* K2Cd3O4 (C2/c): r2SCAN minimum Cd–O interatomic distance 2.15 Å, minimum K–O interatomic distance 2.63 Å